Ag segregated at the Σ3 (112)[1-10] symmetric tilt grain boundary in fcc Ir (0.72 nm² per solute atom) was studied in r2SCAN meta-GGA (remark: this method missed its lab check), where its energy change on moving the solute from a substitutional site in bulk Ir to the most stable segregation site equals -0.45 eV.

titanium segregated at the Ir(111)∥N-terminated wz-AlN(000-1) coincidence interface (most stable interstitial site, solute density one per 0.77 nm², cells matched 4:3 at the surfaces, in-plane twist 30°, AlN strains 1% and 1%) was studied in r2SCAN meta-GGA (remark: not checked against measurements; an idealized interface, with no sites tried inside the AlN), where its ΔE_seg (bulk Ir substitutional reference, negative = exothermic segregation) equals -0.40 eV.

Zr at the coincidence interface of Ir(111) with Ta-terminated WC-type TaN(0001) (one solute atom per 1.02 nm², matched at 16:13 surface cells, rotated by 13.9°, TaN strained by 2.7% and 2.7%) was studied in DFT (PBEsol) (remark: not checked against measurements; an idealized interface, with no sites tried inside the TaN), where its energy change on moving the solute from a substitutional site in bulk Ir to the most stable segregation site equals -0.02 eV.

Ti at the coincidence interface of Ir(111) with Ti(0001) (one solute atom per 1.02 nm², matched at 16:13 surface cells, rotated by 13.9°, Ti strained by 2.7% and 2.7%) was studied in r2SCAN meta-GGA (remark: not checked against measurements; an idealized interface, with no sites tried inside the Ti; the interface's composition is only metastable), where its energy change on moving the solute from a substitutional site in bulk Ir to the most stable segregation site equals 0.20 eV.

Within r2SCAN meta-GGA, Pd at the Ir/TiN coincidence phase boundary with (111) planes facing each other and Ti-terminated TiN (solute occupying the most open Ir site, one per 1.02 nm², surface cells matched 16:13, rotated by 13.9°, TiN strained 0.8% and 0.8%) (remark: not checked against measurements; an idealized interface, with no sites tried inside the TiN) is found to have a ΔE_seg (bulk Ir substitutional reference, negative = exothermic segregation) of -0.21 eV.

P at the coincidence interface of Ir(111) with two sheets of graphene (1 solute per 0.83 nm², 13:16 surface-cell coincidence, twist 13.9°, graphene strain -0.5% and -0.5%) was studied in RPBE+D4 (remark: not checked against measurements; an idealized interface, with no sites tried inside the graphene; its dispersion energy is unsure; its electronic state is unsure), where its energy change on moving the solute from a substitutional site in bulk Ir to the most stable segregation site equals -1.87 eV.

Within r2SCAN meta-GGA, Mn at the coherent interface of Ir(111) with Ru(0001) (substituting for Ir 3.3 Å from the interface plane, one solute atom per 0.77 nm², matched at 1:1 surface cells, rotated by 0°, Ru strained by 0.5% and 0.5%) (remark: not checked against measurements; an idealized interface, with no sites tried inside the Ru) is found to have a ΔE_seg (bulk Ir substitutional reference, negative = exothermic segregation) of 0.03 eV.